{"compound": "amorphous SiO2 with 4.1 OH per nm²", "system": "reaction (O)2SiH(NMe2)* + H2O → (O)2SiH(OH)* + HNMe2 (co-reactant's ligand exchange; following O-H* + SiH(NMe2)3 → O-SiH(NMe2)2* + HNMe2 and then O-H* + O-SiH(NMe2)2* → (O)2SiH(NMe2)* + HNMe2; the grafted Si is bonded to two O of the surface), 1.45 nm² cell", "method": "HSE06-D3(BJ)//r²SCAN+rVV10", "remark": "not checked against measurements; one patch of a glass that a learned potential made", "adsorption energy before reaction (negative if bound) [eV]": -0.52, "reaction energy (from the separated reactants to the separated products) [eV]": -0.28, "reaction energy (from the separated reactants to the separated products, at the best site found) [eV]": -0.36, "reaction energy (from the separated reactants to the adsorbed products, before desorption) [eV]": -1.00, "desorption energy of the gaseous product [eV]": 0.72}
{"compound": "hydrogen-covered silicon (111) surface", "system": "reaction CH3(g) + H* → CH4(g) (abstraction by a radical) at a surface Si atom, 1.15 nm² supercell", "method": "r²SCAN+rVV10", "remark": "not checked against measurements", "adsorption energy before reaction (negative if bound) [eV]": -0.08, "reaction energy (from the separated reactants to the separated products) [eV]": -1.19, "reaction energy (from the separated reactants to the adsorbed products, before desorption) [eV]": -1.27, "desorption energy of the gaseous product [eV]": 0.08}
{"compound": "H-covered AlN(0001) with a 2×2 N-adatom reconstruction", "system": "reaction H(g) + H* → H2(g) (abstraction by a radical) at a surface N adatom, 1.00 nm² supercell", "method": "r²SCAN+rVV10", "remark": "not checked against measurements", "adsorption energy before reaction (negative if bound) [eV]": -0.04, "reaction energy (from the separated reactants to the separated products) [eV]": 0.42, "reaction energy (from the separated reactants to the adsorbed products, before desorption) [eV]": 0.38, "desorption energy of the gaseous product [eV]": 0.05}
{"compound": "H-covered InN(000-1) surface", "system": "reaction SiH2(g) + H* → SiH3* (insertion in a surface bond) at a surface N atom, H-covered to 0.75 monolayer, 1.30 nm² periodic surface cell", "method": "HSE06-D3(BJ)//r²SCAN+rVV10", "remark": "not checked against measurements; a structure isn't fully relaxed", "adsorption energy before reaction (negative if bound) [eV]": -3.72, "reaction energy (from the separated reactants to the product) [eV]": -3.29}
{"compound": "fluorinated ZnO(10-10) in the wurtzite structure, 11.9×10¹⁴ F/cm²", "system": "ligand transfer F* + ZrCl4 → Cl* + ZrFCl3, which hands Cl to a top Zn atom (originally bonded to 4 F and 1 O), 1.34 nm² supercell", "method": "HSE06-D3(BJ)//r²SCAN+rVV10", "remark": "not checked against measurements; other bonds change too; the surface is metastable, as it has a lower form", "adsorption energy before reaction (negative if bound) [eV]": -2.21}
{"compound": "amorphous Si3N4 with NH2 and NH surface densities of 4.3 and 4.3 nm⁻²", "system": "etch step (*N)3SiF + HF(g) → (*N)2SiF2 + *NH (HF breaking the Si-N back bond, with a neighbouring group of the surface as the proton's relay), cleavage of the 1.78 Å bond of the Si initially coordinated by F at 1.60 Å and N at 1.73, 1.76 and 1.78 Å, cell area 1.16 nm²", "method": "rev-vdW-DF2//r²SCAN+rVV10", "remark": "not checked against measurements; one patch of a glass that a learned potential made; one site of one small amorphous model; the surface is metastable, as it has a lower form", "adsorption energy before reaction (negative if bound) [eV]": -0.81}
{"compound": "amorphous Si2N2O surface with 1.7 NH2/nm², 3.4 OH/nm² and 3.4 NH/nm²", "system": "etch step (*O)Si(OH)3 + H2O(g) → *OH + Si(OH)4(g) (H2O breaking the last Si-O back bond; once the site has reacted with 2 H2O), Si site, reactant r(Si-O) = 1.62, 1.63, 1.63, 1.68 Å, rupture of the 1.68 Å bond, A_cell = 1.18 nm²", "method": "r²SCAN+rVV10", "remark": "not checked against measurements; one patch of a glass that a learned potential made; one site of one small amorphous model; the surface is metastable, as it has a lower form", "adsorption energy before reaction (negative if bound) [eV]": -0.66}
{"compound": "Si0.5Ge0.5(100)-(2×1):H surface (one H per dimer atom)", "system": "reaction Si-H* + SiCl4 → Si-SiCl3* + HCl (ligand exchange on a hydrogen-ended surface), 1.22 nm² supercell", "method": "rev-vdW-DF2//r²SCAN+rVV10", "remark": "not checked against measurements; one random arrangement of the alloy", "adsorption energy before reaction (negative if bound) [eV]": -0.30, "reaction energy (from the separated reactants to the separated products) [eV]": 0.35, "reaction energy (from the separated reactants to the adsorbed products, before desorption) [eV]": 0.18, "desorption energy of the gaseous product [eV]": 0.18}
{"compound": "bare rutile GeO2(110) slab", "system": "etch step CH3F(g) → CH3 (on 1 O) + F (on 1 Ge) (CH3F breaking its C-F bond), cell area 1.07 nm²", "method": "r²SCAN+rVV10", "remark": "not checked against measurements; sensitive to the slab's thickness", "adsorption energy before reaction (negative if bound) [eV]": -0.86, "reaction energy (from the separated reactants to the product) [eV]": -2.03}
{"compound": "Ag (111) surface, no adsorbates", "system": "etch step CF4(g) → CF3 (on 1 Ag) + F (on 3 Ag) (CF4 breaking its C-F bond), 1.15 nm² supercell", "method": "r²SCAN+rVV10", "remark": "not checked against measurements", "adsorption energy before reaction (negative if bound) [eV]": -0.21, "reaction energy (from the separated reactants to the product) [eV]": 0.45}
{"compound": "H-terminated diamond(110)", "system": "reaction NH2(g) + H* → NH3(g) (abstraction by a radical) at a surface C atom, 1.07 nm² supercell", "method": "HSE06-D3(BJ)//r²SCAN+rVV10", "remark": "not checked against measurements", "adsorption energy before reaction (negative if bound) [eV]": -0.15, "reaction energy (from the separated reactants to the separated products) [eV]": -0.59, "reaction energy (from the separated reactants to the adsorbed products, before desorption) [eV]": -0.81, "desorption energy of the gaseous product [eV]": 0.23}
{"compound": "bare (110) facet of InP", "system": "etch step CH3F(g) → CH3 (on 1 P) + F (on 1 In) (CH3F breaking its C-F bond), 1.47 nm² supercell", "method": "RPBE//r²SCAN+rVV10", "remark": "not checked against measurements", "adsorption energy before reaction (negative if bound) [eV]": 0.00, "reaction energy (from the separated reactants to the product) [eV]": -1.05}
{"compound": "hydroxylated monoclinic HfO2(-111), with 2.3 terminal OH and 2.3 bridging OH per nm²", "system": "reaction O-H* + TaF5 → O-TaF4* + HF (first ligand exchange), 1.31 nm² cell", "method": "rev-vdW-DF2//r²SCAN+rVV10", "remark": "not checked against measurements", "adsorption energy before reaction (negative if bound) [eV]": -3.10, "reaction energy (from the separated reactants to the separated products) [eV]": -1.36, "reaction energy (from the separated reactants to the separated products, at the best site found) [eV]": -1.79, "reaction energy (from the separated reactants to the adsorbed products, before desorption) [eV]": -1.96, "desorption energy of the gaseous product [eV]": 0.60}
{"compound": "clean TiO2 anatase (101)", "system": "etch step F2(g) → F (on 1 O) + F (on 1 Ti) (F2 breaking its F-F bond), cell area 1.16 nm²", "method": "RPBE//r²SCAN+rVV10", "remark": "not checked against measurements", "adsorption energy before reaction (negative if bound) [eV]": 0.12, "reaction energy (from the separated reactants to the product) [eV]": -1.54}
{"compound": "4H-SiC(000-1) with a monolayer of H (one on each outermost C atom)", "system": "etch step (*Si)CH3 + H(g) → *Si• + CH4(g) (H• breaking the last C-Si back bond, from the C side; once the site has reacted with 2 H2), cell area 0.98 nm²", "method": "RPBE//r²SCAN+rVV10", "remark": "not checked against measurements; on the hexagonally stacked one of this polytype's two terraces", "adsorption energy before reaction (negative if bound) [eV]": 0.06}
{"compound": "fivefold-coordinated site on the α-AlF3 (01-12) surface", "system": "ligand transfer F* + Al(C2H5)3 → C2H5* + AlF(C2H5)2, which hands C2H5 to a top Al atom (originally bonded to 5 F), 1.92 nm² supercell", "method": "ωB97M-V//r²SCAN+rVV10", "remark": "not checked against measurements", "adsorption energy before reaction (negative if bound) [eV]": -2.23, "reaction energy (from the separated reactants to the adsorbed products, before desorption) [eV]": -1.43, "reaction energy (from the separated reactants to the separated products, in the surface's lowest form found) [eV]": 0.36}